Calculated properties

SrN2 (I4/mmm), on the lattice of CaN2
functional: r2SCAN meta-GGA
lowest optical phonon at the zone centre (negative if imaginary): 343.9 cm⁻¹

MoW$_2$Si$_6$ (C222, no. 21), +2.4% equibiaxial strain in (100)
functional: DFT (PBE)
lowest optical phonon at the zone centre (negative if imaginary): 136.3 cm⁻¹